DFT results

CdMnGeO4 (P4_122, #91) by r2SCAN+U+rVV10 → ρ_calc 6.09 g/cm³, energy relative to competing phases 9 meV atom⁻¹
ZrTiCr2SnGe (Pmc2_1, #26) by r2SCAN → ρ_calc 6.70 g/cm³, energy relative to competing phases 173 meV atom⁻¹, E_coh 4.38 eV/atom, DOS at E_F 0.58 per eV per atom
Fe8V7O24 (P1, #1) by r2SCAN+U → ρ_calc 4.91 g/cm³, energy relative to competing phases 54 meV atom⁻¹
BaHg3Sc2Ru2O12 (Pn-3, #201) by r2SCAN+rVV10 → ρ_calc 8.29 g/cm³, energy relative to competing phases 28 meV atom⁻¹, E_coh 4.88 eV/atom
NbSeF2 (Cmmm, #65) by r2SCAN → ρ_calc 5.63 g/cm³, energy relative to competing phases 36 meV atom⁻¹, E_coh 5.06 eV/atom
CaVSiO5 (P2_1/c, #14) by r2SCAN → ρ_calc 3.66 g/cm³, energy relative to competing phases -6 meV atom⁻¹, E_coh 6.26 eV/atom
BaMn2As2 (I4/mmm) by r2SCAN → ρ_calc 5.64 g/cm³, energy relative to competing phases -183 meV atom⁻¹, E_coh 3.84 eV/atom
RuWO4N (C2/m, #12) by r2SCAN+rVV10 → ρ_calc 7.23 g/cm³, energy relative to competing phases 85 meV atom⁻¹, E_coh 5.99 eV/atom
Be2B2O5 (C2, #5) by r2SCAN → ρ_calc 3.19 g/cm³, energy relative to competing phases 75 meV atom⁻¹, E_coh 6.45 eV/atom
Mn2VTe5 (C2/m, #12) by r2SCAN+rVV10 → ρ_calc 6.29 g/cm³, energy relative to competing phases 68 meV atom⁻¹, E_coh 3.48 eV/atom, DOS at E_F 0.46 per eV per atom
LiNdBe2F8 (P2_1, #4) by r2SCAN → ρ_calc 3.64 g/cm³, energy relative to competing phases 58 meV atom⁻¹
CoRhGe (Pnma) by r2SCAN → ρ_calc 10.01 g/cm³, energy relative to competing phases 130 meV atom⁻¹, E_coh 4.92 eV/atom, DOS at E_F 0.68 per eV per atom
MoMnC (Fdd2, #43) by r2SCAN → ρ_calc 7.65 g/cm³, energy relative to competing phases 28 meV atom⁻¹, E_coh 5.58 eV/atom, DOS at E_F 0.32 per eV per atom
CaZrSe3 (P2/m) by r2SCAN → ρ_calc 4.36 g/cm³, energy relative to competing phases 20 meV atom⁻¹, E_coh 4.93 eV/atom
ordered Sn0.5Ge0.5N (I-42d, #122) by r2SCAN+rVV10 → ρ_calc 6.39 g/cm³, energy relative to competing phases 404 meV atom⁻¹, E_coh 4.02 eV/atom
Au5VO4 (I-4, #82) by r2SCAN+U → ρ_calc 11.22 g/cm³, energy relative to competing phases 231 meV atom⁻¹